compound; system; functional; remark; result
amorphous SiO2 with 4.1 OH/nm²; "reaction O-H* + CoCp(CO)2 → O-Co(CO)2* + CpH (CoCp(CO)2 = dicarbonyl(cyclopentadienyl)cobalt) at a full inhibitor layer of acetic acid (bound by AcOH + OH* → C2H3O2* + H2O; 3.4 per nm²), less one molecule per cell,, lateral cell area: 1.45 nm²"; r2SCAN+rVV10; "one patch of a glass that a learned potential made; the slab has a lower form"; "reacting H-C distance at the transition state 1.34 Å; reacting Co-O distance at the transition state 2.05 Å; reacting O-H distance at the transition state 1.28 Å; reacting Co-C distance at the transition state (shortest of 5) 1.98 Å; reacting Co-C distance at the transition state (longest of 5) 2.70 Å"
amorphous HfO2 with 6.7 OH per nm²; "reaction O-H* + GaMe3 → O-GaMe2* + CH4 (GaMe3 = trimethylgallium) at a full inhibitor layer of aniline (bound by aniline + OH* → C6H6N* + H2O; 4.2 per nm²), less one molecule per cell,, 1.19 nm² cell"; r2SCAN+rVV10; one patch of a glass that a learned potential made; "reacting H-C distance at the transition state 1.39 Å; reacting Ga-O distance at the transition state 2.04 Å; reacting O-H distance at the transition state 1.24 Å; reacting Ga-C distance at the transition state 2.18 Å"
amorphous Al2O3 with 7.2 OH per nm²; "reaction O-H* + ZnEt2 → O-ZnEt* + C2H6 (ZnEt2 = diethylzinc) at a full inhibitor layer of aniline (bound by aniline + OH* → C6H6N* + H2O; 4.5 per nm²), 1.11 nm² cell"; r2SCAN+rVV10; "one patch of a glass that a learned potential made; the slab has a lower form"; "reacting H-C distance at the transition state 1.41 Å; reacting Zn-O distance at the transition state (shorter of two) 3.04 Å; reacting Zn-O distance at the transition state (longer of two) 3.15 Å; reacting O-H distance at the transition state 1.30 Å; reacting Zn-C distance at the transition state 2.03 Å"
amorphous InGaZnO4 with 6.9 OH/nm²; "reaction O-H* + Ru(tmm)(CO)3 → O-Ru(CO)3(tmm·H)* (Ru(tmm)(CO)3 = tricarbonyl(trimethylenemethane)ruthenium) at a full inhibitor layer of aniline (bound by aniline + OH* → C6H6N* + H2O; 4.3 per nm²), less one molecule per cell,, lateral cell area: 1.16 nm²"; r2SCAN+rVV10; "one patch of a glass that a learned potential made; the slab has a lower form"; "reacting H-C distance at the transition state 1.35 Å; reacting Ru-O distance at the transition state 2.19 Å; reacting O-H distance at the transition state 1.22 Å; reacting Ru-C distance at the transition state 3.15 Å"
amorphous Si3N4 surface with 4.3 NH2 nm⁻² and 4.3 NH nm⁻²; "reaction [C9H21NO3Si]H* + Ru(EtCp)2 → [C9H21NO3Si]Ru(EtCp)* + EtCpH (Ru(EtCp)2 = bis(ethylcyclopentadienyl)ruthenium) at a full inhibitor layer of (3-aminopropyl)triethoxysilane (bound by APTES → SiC9H22NO3* + H*; 1.7 per nm²), lateral cell area: 1.16 nm²"; r2SCAN+rVV10; "a spectator ligand has slipped on or left its metal; an unconfirmed saddle; one patch of a glass that a learned potential made; the reference layer relaxed to a lower form; the slab has a lower form"; "reacting H-C distance at the transition state 1.48 Å; reacting Ru-N distance at the transition state 2.13 Å; reacting N-H distance at the transition state 2.19 Å; reacting Ru-C distance at the transition state (shortest of 5) 2.11 Å; reacting Ru-C distance at the transition state (longest of 5) 2.20 Å"
clean (0001) facet of Ru; "reaction [C8H18O3P]H* + Ru(EtCp)2 → [C8H18O3P]Ru(EtCp)* + EtCpH (Ru(EtCp)2 = bis(ethylcyclopentadienyl)ruthenium) at a full inhibitor layer of octylphosphonic acid (bound by OctPO3H2 → PC8H18O3* + ½ H2; 5.7 per nm²), less one molecule per cell,, lateral cell area: 1.57 nm²"; r2SCAN+rVV10; "an inhibitor lifts off the surface, over an unknown barrier; an unconfirmed saddle; the reference layer relaxed to a lower form"; "reacting H-C distance at the transition state 1.41 Å; reacting Ru-O distance at the transition state 2.21 Å; reacting O-H distance at the transition state 1.18 Å; reacting Ru-C distance at the transition state (shortest of 5) 2.26 Å; reacting Ru-C distance at the transition state (longest of 5) 3.12 Å"